[HSE06-D3(BJ)//r2SCAN+rVV10 with a CCSD(T) cluster correction] otherwise Cl-covered Si(001)-2×1, reaction AsH3(g) → AsH2* + H* (dissociative adsorption) at the two atoms of one dimer (bare Si and bare Si), 2.36 nm² cell (remark: r2SCAN+rVV10 missed its lab check on barriers): forward reaction barrier from the adsorbed state = 0.72 eV, saddle-point energy relative to the separated reactants = -0.49 eV, activation energy of the reverse reaction = 2.20 eV
[r2SCAN on r2SCAN+rVV10 geometries] hydrogenated amorphous silicon carbonitride (a-SiCN:H, 21 at.% H, Si₄₆N₃₂C₂₆H₂₈ cell), reaction Si-N + NH3 → Si-NH2 + H-N of one molecule with one Si-N bond, N bound to 3 Si is displaced from Si with 2 N and 2 C ligands, at a single representative 1.86 Å bond forming Si–N–Si angles of 117° and 128° (remark: barely checked against measurements; the glass is a bond-switching model; other bonds change too; this glass's gap and easiest reactions may be those of defects; probably about 0.2 eV too low, to judge by coupled cluster on molecules; a higher saddle may lie on the way): barrier height from the molecule's lowest-energy configuration adjacent to the bond = 3.15 eV
[rev-vdW-DF2//r2SCAN+rVV10] methylated amorphous SiO2 (a model of SiOCH), with 2.8 Si-CH3 and 1.4 OH per nm², reaction Ru(dmbd)(CO)3 → Ru(dmbd)(CO)2* + CO (Ru(dmbd)(CO)3 = tricarbonyl(2,3-dimethylbutadiene)ruthenium), 1.45 nm² cell (remark: r2SCAN+rVV10 missed its lab check on barriers; one patch of a glass that a learned potential made; the slab may have a lower form): transition-state energy relative to the adsorbed state = 1.57 eV, E_TS − E(separated reactants) = 0.98 eV
[r2SCAN+rVV10] Si₀.₅Ge₀.₅(100)-(2×1) with its dimer atoms each bearing one H, etch step (*Ge)(*Si)SiH2 + H(g) → (*Si)SiH3 + *Ge• (H• breaking the Si-Ge back bond, from the Si side; once the site has reacted with 1 H2), Si site starting with two Si–H bonds (1.49, 1.49 Å), one Si–Si bond (2.35 Å) and one Si–Ge bond (2.39 Å), 1.22 nm² periodic cell (remark: this method missed its lab check on barriers; no saddle was found; one random arrangement of the alloy; semilocal DFT tends to lower or remove radicals' barriers): activation energy from the initial state = 0.00 eV
[HSE06-D3(BJ)//r2SCAN+rVV10] hydroxylated α-Al₂O₃(0001) surface (15.3 bridging OH nm⁻²), reaction O-H* + SiH2I2 → O-SiH2I* + HI (first ligand exchange), surface cell area 1.37 nm² (remark: r2SCAN+rVV10 missed its lab check on barriers; the saddle covers only part of the step): forward barrier from an intermediate state = 0.27 eV, saddle-point energy relative to the separated reactants = -0.61 eV, energetic span of the reaction path, desorption included (largest rise from any state to a later one) = 0.93 eV
[r2SCAN+rVV10] clean Mo(110), reaction InCp → C5H4In* + H* (by C-H scission; InCp = (cyclopentadienyl)indium), 1.12 nm² surface unit cell (remark: this method missed its lab check on barriers; a higher saddle may lie on the way; the adsorbed molecule has a nearly broken bond): transition-state energy relative to the adsorbed state = 0.33 eV
[r2SCAN+rVV10] clean Ru(0001), reaction PhCOOH → C7H5O2* + H* (by O-H scission; PhCOOH = benzoic acid), 1.01 nm² surface unit cell (remark: this method missed its lab check on barriers): transition-state energy relative to the adsorbed state = 0.51 eV, E_TS − E(separated reactants) = -2.94 eV
[RPBE//r2SCAN+rVV10] Ge(111) with a single hydrogen atom chemisorbed on each first-layer germanium atom, etch step (*Ge)3GeH + HCl(g) → (*Ge)2GeHCl + *GeH (HCl breaking the Ge-Ge back bond), 1.25 nm² supercell (remark: r2SCAN+rVV10 missed its lab check on barriers): ΔE‡ relative to the adsorbed reactants = 1.99 eV, relative TS energy (separated reactants = 0) = 2.03 eV, reverse barrier height = 1.18 eV, overall activation energy (maximum energy increase from any state to any subsequent state) = 2.03 eV